First-principles data

SrMgPd<sub>2</sub>In<sub>4</sub> (Amm2); r²SCAN; nearest neighbours (Pd–In) 2.75 Å; nearest neighbours (Mg–Pd) 2.81 Å; nearest neighbours (Sr–Pd) 2.90 Å
Fe<sub>6</sub>Ga<sub>2</sub>Al (C2/m); r²SCAN; nearest neighbours (Fe–Fe) 2.43 Å; nearest neighbours (Fe–Ga) 2.53 Å; nearest neighbours (Fe–Al) 2.56 Å
YSc5Ni2 (Cmcm); r²SCAN; nearest neighbours (Sc–Ni) 2.47 Å; nearest neighbours (Y–Ni) 3.08 Å
BaCoCm2S5 (I4/mcm); r²SCAN; nearest neighbours (Co–S) 2.25 Å; nearest neighbours (Cm–S) 2.76 Å; nearest neighbours (Ba–S) 3.36 Å
Cu7In (Fm-3m); r²SCAN; nearest neighbours (Cu–Cu) 2.62 Å; nearest neighbours (Cu–In) 2.62 Å
HgInS (C2/m); r2SCAN+rVV10; nearest neighbours (In–S) 2.52 Å; nearest neighbours (Hg–Hg) 3.20 Å
Nb<sub>4</sub>CrRu<sub>3</sub> (P4/mmm); r²SCAN; nearest neighbours (Nb–Cr) 2.66 Å; nearest neighbours (Nb–Ru) 2.73 Å
Sc<sub>2</sub>MgZr (R3m); r²SCAN; nearest neighbours (Sc–Zr) 3.17 Å; nearest neighbours (Mg–Mg) 3.24 Å